First-principles data

Calculations on the band of the C-H stretch of CH bonded to two C and Ru (5 modes per cell) at the reacting site after the step Si-H* + RuCp2 → Si-Ru(C5H5)* + CpH on hydrogen-terminated silicon (100)-(2×1) with one hydrogen atom at each end of every dimer (slab model with a cell area of 1.2 nm²) with rev-vdW-DF2 (remark: the product may have lower forms) yield an intensity-weighted band centre (harmonic) of 3144 cm⁻¹.